## TiCu3Ag5 (Imm2)
PET-OMat-S (machine-learned potential) results
Hill-averaged shear modulus G_H: 24.64 GPa
modulus of elasticity (Hill average): 68.67 GPa
frequency of the highest optical mode at Γ in the computed cell: 222.5 cm⁻¹
E_mix (ref. TiCu8 and TiAg8, both I4/mmm): 83.35 meV/atom
Poisson's ratio (Hill): 0.393
longitudinal sound velocity v_l (polycrystalline): 3.922 km s⁻¹

## V3MnRe2Co3Pt3 (#2)
MACE-MPA-0 (machine-learned potential) results
Hill-averaged shear modulus G_H: 125.9 GPa
modulus of elasticity (Hill average): 318.5 GPa
frequency of the highest optical mode at Γ in the computed cell: 249.1 cm⁻¹
E_mix (ref. VMnCoPt and VReCoPt, both Pmmm): -3.005 meV/atom
Poisson's ratio (Hill): 0.265
longitudinal sound velocity v_l (polycrystalline): 5.306 km s⁻¹